First-principles data

Within HSE06 on r2SCAN+rVV10 geometries, (Ca,Mo)-codoped HfO₂ in the non-polar Pbcn phase, with Ca on 3.12% and Mo on 3.12% of cation sites (no applied stress, one SQS realization with cell contents Hf₃₀CaMoO₆₄) (remark: not checked against measurements) is found to have a shift of the highest occupied level from its position in the polar Pca2_1 phase, using anion alignment of -0.36 eV and a CBM position referenced to the CBM of the polar Pca21 phase, using anion alignment of 0.26 eV.

Within HSE06 on r2SCAN+rVV10 geometries, m-phase Hf₀.₅Zr₀.₅O₂ (P21/c) containing scandium at 3.12% and phosphorus at 3.12% of all cations (no applied stress, one SQS realization with cell contents Hf₁₅Zr₁₅ScPO₆₄) (remark: not checked against measurements) is found to have a shift of the highest occupied level from its position in the polar Pca2_1 phase, using anion alignment of 0.01 eV and a CBM position referenced to the CBM of the polar Pca21 phase, using anion alignment of -0.11 eV.

Mg-substituted m-phase Hf₀.₂₅Zr₀.₇₅O₂ (P21/c) with a Mg cation fraction of 6.25% and a compensating O-vacancy fraction of 3.12% (no applied stress, one SQS realization with cell contents Zr₂₃Hf₇Mg₂O₆₂) was studied in HSE06 on r2SCAN+rVV10 geometries (remark: not checked against measurements), where its shift of the highest occupied level from its position in the polar Pca2_1 phase, using anion alignment equals -0.05 eV and its CBM position referenced to the CBM of the polar Pca21 phase, using anion alignment equals -0.20 eV.

(Sc,Mo)-codoped HfO₂ in the non-polar Pbcn phase, with Sc on 12.5% and Mo on 6.25% of cation sites (no applied stress, one SQS realization with cell contents Hf₂₆Sc₄Mo₂O₆₄) was studied in HSE06 on r2SCAN+rVV10 geometries (remark: not checked against measurements), where its shift of the highest occupied level from its position in the polar Pca2_1 phase, using anion alignment equals -0.31 eV and its CBM position referenced to the CBM of the polar Pca21 phase, using anion alignment equals 0.22 eV.